{"formula": "AlIn3P3Sb", "sg": "Pmm2", "xc": "WC", "remark": "doubtful: it includes the strain energy of another functional's geometry", "energy of mixing from In3AlP4 and In3AlSb4 in the Pmm2 structure [meV/atom]": 42.51}